Computed values

crystal, symmetry, theory, calculated Eg [eV]
In3Ga2Bi5, R3m, r²SCAN, 0.00